zinc monoxide, vanadium incorporated on the zinc sublattice, defect conc. 1E20/cm3, q = +1, 2 unpaired e⁻, directional avg., excl. free-carrier scattering by HSE06 (partly with r²SCAN force constants) + T-matrix and Boltzmann transport (remark: the same calculation in r2SCAN missed its lab check on dopants that give free carriers; the defect's scattering is probably a little low; leaves out scattering by the defect's spin or reorientation) -> lattice thermal conductivity at 300 K with a boundary scattering length of 20 nm 10.4 W/m-K, lattice thermal conductivity at 300 K with a boundary scattering length of 100 nm 20.8 W/m-K, lattice thermal conductivity at 300 K with a boundary scattering length of 1000 nm 35.8 W/m-K
β-trisilicon tetranitride [P6₃/m], carbon interstitial (Cᵢ), direction-averaged, q = -2, n_def = 1e20 cm⁻³, carrier-phonon scattering not included by HSE06 (partly with r²SCAN force constants) + T-matrix and Boltzmann transport (remark: the same calculation in r2SCAN missed its lab check on dopants that give free carriers; the defect's scattering is probably a little low; this method makes the pure crystal's conductivity far too high) -> κL (300 K, massless defect, IFC perturbation only) 89.7 W/m-K
gallium monoarsenide, nickel incorporated on the gallium sublattice (NiGa), charge state 0, 3 unpaired spins, defect concentration 1e20 cm⁻³ by r²SCAN + T-matrix and Boltzmann transport (remark: this method missed its lab check; leaves out scattering by the defect's spin or reorientation) -> phonon thermal conductivity at 300 K with the defect's mass mismatch but unchanged force constants 42.0 W/m-K, lattice thermal conductivity κL at 300 K including only the force-constant perturbation of the defect 36.1 W/m-K
IGZO [R3m], calcium incorporated on the indium sublattice (CaIn), ordered host, 1×10²⁰ defects per cm³ in charge state -1, excluding free-carrier scattering by PBEsol (partly with r²SCAN force constants) + T-matrix and Boltzmann transport (remark: the same calculation in r2SCAN missed its lab check on dopants that give free carriers; the defect's scattering is probably a little low; the real, disordered material conducts heat much less well) -> lattice thermal conductivity along the c axis at 300 K 15.9 W/m-K
monoclinic hafnium(IV) oxide [P2₁/c], arsenic incorporated on the hafnium sublattice (AsHf), direction-averaged, q = +1, n_def = 1e20 cm⁻³, carrier-phonon scattering not included by HSE06 (partly with r²SCAN force constants) + T-matrix and Boltzmann transport (remark: the same calculation in r2SCAN missed its lab check on dopants that give free carriers; the defect's scattering is probably a little low; the host's anharmonic force constants fit less well than usual) -> lattice thermal conductivity at 300 K with a boundary scattering length of 20 nm 4.69 W/m-K, lattice thermal conductivity at 300 K with a boundary scattering length of 100 nm 7.06 W/m-K, lattice thermal conductivity at 300 K with a boundary scattering length of 1000 nm 9.78 W/m-K
zinc-blende boron monophosphide [F4̄3m], tungsten incorporated on the boron sublattice (WB), neutral charge state with 1 unpaired electron by r²SCAN + T-matrix and Boltzmann transport (remark: this method missed its lab check; leaves out scattering by the defect's spin or reorientation; rough, as it's largely extrapolated to long waves; rough, as its electronic state depends on the k-points; the force constants are rough; sensitive to a small gap between the defect's levels) -> 300 K lattice thermal conductivity at a defect density of 1E21 cm-3 26.0 W/m-K
4H-SiC [P63mc], Rh on C's site, 4H polytype, quasi-cubic (k) C site, charge -1, Rh relaxed off the site, no free-carrier scattering, 1e20 defects/cm³, averaged over directions by HSE06 (partly with r²SCAN force constants) + T-matrix and Boltzmann transport (remark: the same calculation in r2SCAN missed its lab check on dopants that give free carriers; from a small supercell, whose images affect the defect strongly) -> phonon thermal conductivity at 300 K with the defect's mass mismatch but unchanged force constants 175 W/m-K
elemental silicon, substitutional tellurium (TeSi), charge state q = 0 by PBEsol (partly with r²SCAN force constants) + T-matrix and Boltzmann transport (remark: the same calculation in r2SCAN missed its lab check; rough, as its electronic state depends on the k-points; sensitive to a small gap between the defect's levels) -> 300 K lattice thermal conductivity at a defect density of 1E17 cm-3 130 W/m-K, phonon thermal conductivity at 300 K and a defect density of 1 × 10¹⁸ cm⁻³ 123 W/m-K, kL (300 K, defect conc. 1e19 cm⁻³) 96.5 W/m-K, 300 K lattice thermal conductivity at a defect density of 1E20 cm-3 48.8 W/m-K
zinc telluride, phosphorus incorporated on the tellurium sublattice (PTe), N_defect = 1e20 cm^-3, charge state -1, free-carrier scattering omitted by PBEsol (partly with r²SCAN force constants) + T-matrix and Boltzmann transport (remark: the same calculation in r2SCAN missed its lab check on dopants that give free carriers; the defect's scattering is probably a little low) -> lattice thermal conductivity at 300 K with a boundary scattering length of 20 nm 2.53 W/m-K, lattice thermal conductivity at 300 K with a boundary scattering length of 100 nm 5.22 W/m-K, lattice thermal conductivity at 300 K with a boundary scattering length of 1000 nm 10.9 W/m-K
alpha-gallium sesquioxide [R3̄c], tungsten incorporated on the gallium sublattice (WGa), N_defect = 1e20 cm^-3, charge state +3, free-carrier scattering omitted by PBEsol (partly with r²SCAN force constants) + T-matrix and Boltzmann transport (remark: the same calculation in r2SCAN missed its lab check on dopants that give free carriers; the defect's scattering is probably a little low) -> κ_lat perpendicular to c at 300 K 11.2 W/m-K, lattice thermal conductivity along the c axis at 300 K 11.9 W/m-K
zinc-blende InP [F-43m], K on In's site, charge -2, K relaxed off the site, no free-carrier scattering, 1e20 defects/cm³ by r²SCAN + T-matrix and Boltzmann transport (remark: this method missed its lab check on dopants that give free carriers; the defect's scattering is probably a little low) -> lattice thermal conductivity κL at 300 K including only the force-constant perturbation of the defect 15.7 W/m-K
alpha-Al2O3 [R-3c], Se on O's site, charge +4, Se relaxed off the site, like an interstitial beside a vacancy, no free-carrier scattering, 1e20 defects/cm³, averaged over directions by r²SCAN + T-matrix and Boltzmann transport (remark: this method missed its lab check on dopants that give free carriers; the defect's scattering is probably a little low) -> lattice thermal conductivity at 300 K with a boundary scattering length of 20 nm 8.83 W/m-K, lattice thermal conductivity at 300 K with a boundary scattering length of 100 nm 12.7 W/m-K, lattice thermal conductivity at 300 K with a boundary scattering length of 1000 nm 18.3 W/m-K
m-zirconium(IV) oxide, carbon incorporated on the oxygen sublattice (CO), threefold-coordinated O site, -2 charge state, free-carrier scattering neglected, defect concentration 1×10²⁰ cm⁻³, directionally averaged by PBEsol (partly with r²SCAN force constants) + T-matrix and Boltzmann transport (remark: the same calculation in r2SCAN missed its lab check on dopants that give free carriers; the host's anharmonic force constants fit less well than usual) -> phonon thermal conductivity at 300 K with the defect's mass mismatch but unchanged force constants 10.7 W/m-K
bixbyite diindium trioxide, manganese incorporated on the indium sublattice (MnIn), indium site with C2 site symmetry, charge +1, 3 unpaired electrons, no scattering by free carriers, 1e20 defects per cm³ by r²SCAN + T-matrix and Boltzmann transport (remark: this method missed its lab check on dopants that give free carriers; the defect's scattering is probably a little low; leaves out scattering by the defect's spin or reorientation) -> lattice thermal conductivity κL at 300 K including only the force-constant perturbation of the defect 12.6 W/m-K
wurtzite GaN [P63mc], Ce on Ga's site, charge +1, no free-carrier scattering, 1e20 defects/cm³ by r²SCAN + T-matrix and Boltzmann transport (remark: this method missed its lab check on dopants that give free carriers; the defect's scattering is probably a little low) -> κ_lat perpendicular to c at 300 K 89.4 W/m-K, lattice thermal conductivity along the c axis at 300 K 86.7 W/m-K
indium monoarsenide, cadmium incorporated on the indium sublattice (CdIn), N_defect = 1e20 cm^-3, charge state -1, free-carrier scattering omitted by r²SCAN + T-matrix and Boltzmann transport (remark: this method missed its lab check on dopants that give free carriers; the defect's scattering is probably a little low; the host's gap nearly or wholly closes in this functional) -> lattice thermal conductivity κL at 300 K including only the force-constant perturbation of the defect 19.6 W/m-K